With RPBE, we obtain for a single O adatom on the Ag(100) surface (remark: the same calculation in r2SCAN+rVV10 missed its lab check on barriers) a lowest-barrier direction's hop activation energy of 0.637 eV.
Calculations on a single Nb adatom on the Ti(0001) surface with RPBE (remark: the same calculation in r2SCAN+rVV10 missed its lab check on barriers; functionals disagree on its spin) yield a lowest-barrier direction's hop activation energy of 0.025 eV.
Calculations on a single Au adatom on W(110) under 1.5% of biaxial compression with DFT (PBEsol) (remark: not checked against measurements) yield a lowest-barrier direction's hop activation energy of 0.255 eV.
Calculations on a Ge adatom on bare InAs(110) with rev-vdW-DF2 (remark: the same calculation in r2SCAN+rVV10 missed its lab check on barriers) yield a lowest-barrier direction's hop activation energy of 0.452 eV and a ΔE_hop, second easiest direction of 0.731 eV.
Calculations on a single Co adatom on Cu(111) with Ir in a quarter of its top layer with RPBE (remark: not checked against measurements; the added element's arrangement is assumed) yield a lowest-barrier direction's hop activation energy of 0.648 eV.
Calculations on a single Al adatom on Ir(111) under 3% of biaxial compression with DFT (PBEsol) (remark: not checked against measurements) yield a lowest-barrier direction's hop activation energy of 0.170 eV.
Calculations on an isolated W adatom on strained Mo(110) (in-plane ε_xx = ε_yy = −3%) with DFT (PBEsol) (remark: not checked against measurements) yield a lowest-barrier direction's hop activation energy of 0.699 eV.
Calculations on a single Pb adatom on the Rh(111) surface with RPBE (remark: the same calculation in r2SCAN+rVV10 missed its lab check on barriers) yield a lowest-barrier direction's hop activation energy of 0.074 eV.